PBEsol gives the CaAu₂Si₂(1 0 0) surface in No. 139 (8.6 Å film) a workfunction of 4.2 eV.

HSE06 gives a (110)-oriented film of MgNbCo₂ (about 11 Å thick) (remark: doubtful) a workfunction of 4.3 eV.

r2SCAN gives the (10-10) surface of Sc2RhGa3 in P63/mmc (4.5 Å film) a workfunction of 3.4 eV.

HSE06+D3(BJ) predicts that a freestanding sheet of NbW₂MoS₈ in No. 6 (2 layers) has a workfunction of 6.1 eV.

PBEsol predicts that the (110) surface of YScAuAg in F-43m (4.9 Å film) has a workfunction of 3.4 eV.

r2SCAN gives the PtPd₅GeSi₂(0 1 0) surface in No. 38 (22.3 Å film) a workfunction of 4.6 eV.

r2SCAN+rVV10 gives a freestanding sheet of Ni₅SnSe₂ in No. 139 (1 layer) a workfunction of 4.9 eV.

PBEsol gives the Ir₂Co₅(0 0 1) surface in No. 12 (11.2 Å film) a workfunction of 4.8 eV.

r2SCAN predicts that the BaAgF₆(0 1 0) surface in No. 12 (11.5 Å film) has a workfunction of 7.9 eV.

r2SCAN+SOC predicts that the HfTa₂Ge₂(1 0 0) surface in No. 127 (10.4 Å film) has a workfunction of 4.4 eV.

BEEF-vdW gives the V_Si× defect in a sheet of Ti₂SiAsTe₂ (24-atom cell) a workfunction of 4.8 eV.

SOGGA gives the (100) surface of CoNi2Zn in I4/mmm (5.3 Å film) a workfunction of 4.7 eV.

BEEF-vdW gives a (010) film of Ta2NbAsP2 (about 15 Å thick ({10-10} on the underlying hexagonal axes), with W for the outermost Ta) a workfunction of 4.8 eV.

r2SCAN+SOC gives the VW₅Mo₆(0 0 1) surface in No. 71 (13.3 Å film) a workfunction of 4.7 eV.

HSE06 predicts that a (100)-oriented film of Au₃CuIn (about 8 Å thick (on the ordered crystal's own axes)) has a workfunction of 4.5 eV.

HSE06 predicts that the W₂Al(11-20) surface in No. 164 (6.6 Å film) has a workfunction of 4.9 eV.

SCAN+rVV10 gives a (101)-oriented film of Mg₂PdSn₂ (about 9 Å thick (on the ordered crystal's own axes), with In for the outermost Mg) a workfunction of 4.3 eV.

r2SCAN+SOC gives the Pd₅Se(1 0 0) surface in No. 12 (3.8 Å film) a workfunction of 4.7 eV.

PBEsol gives the (010) surface of Ni2CuAl4 in Amm2 (4.1 Å film) a workfunction of 4.4 eV.

r2SCAN gives the MnFe₃Ni₂(1 1 0) surface in No. 99 (8.0 Å film) (remark: doubtful: this method may have relaxed the cell to another structure than the given one) a workfunction of 4.5 eV.

optB88-vdW gives the (100) surface of LaRh2P2 in I4/mmm (6.2 Å film) a workfunction of 3.9 eV.

HSE06 gives the Sn₅As₄P(1 1 0) surface in No. 139 (11.3 Å film) (remark: doubtful) a workfunction of 4.6 eV.

PBEsol gives the Cu₂STe(1 1 0) surface in No. 122 (7.7 Å film) a workfunction of 5.3 eV.

PBEsol predicts that a (010) film of FeCoSi (about 7 Å thick, with Rh for the outermost Co) has a workfunction of 5.0 eV.

HISS predicts that the Ca₅PdAg₄(1 0 1) surface in No. 123 (14.1 Å film) has a workfunction of 3.2 eV.

r2SCAN+rVV10 gives the Ba₂CuO₃(1 0 0) surface in No. 71 (5.6 Å film) a workfunction of 3.0 eV.

HSE06 predicts that a (001)-oriented film of Y₂Sb (about 8 Å thick) has a workfunction of 2.3 eV.

HSE06 predicts that a (100)-oriented film of Au₂Cu₈Si (about 13 Å thick (on the ordered crystal's own axes), with Pt for the outermost Au) has a workfunction of 4.7 eV.

r2SCAN predicts that the (100) surface of BaAg2BSe4 in I-42m (6.8 Å film) has a workfunction of 5.2 eV.

HSE06 gives the (101) surface of Co3Si in I4/mcm (8.0 Å film) (remark: doubtful) a workfunction of 4.9 eV.

r2SCAN gives the HfCoSi₃(1 0 0) surface in No. 65 (3.8 Å film) a workfunction of 4.7 eV.

rMS-RPBEl gives the ScFeAl₂(1 1 0) surface in No. 123 (4.1 Å film) a workfunction of 3.6 eV.